Task: estimate the HSE06 result for an O vacancy with added F near the interface of amorphous Al2O3 on bixbyite In2O3(001) (0.0 Å into the amorphous Al2O3 from interface 2) (remark: one site in one model; shallow levels aren't counted).
Answer: charge state stable throughout the bixbyite In$_2$O$_3$ bandgap 1 e